Calculated properties

LDA on r2SCAN+rVV10 geometries gives a t-HfO$_2$ (101) slab in vacuum (P42/nmc, 6 cation layers) (indexed on a 3.6 × 3.6 × 5.2 Å cell, bare, doped with 1 Zr for Hf per 45 Å² cell, dopants in the outermost cation layer) (remark: not checked against measurements; the doped film is only metastable) a solution energy (taking up monoclinic ZrO2 and giving off monoclinic HfO2) of -0.168 eV per Zr and a change on doping in the vacuum-level step (face near the dopants minus far face) of -0.03 eV.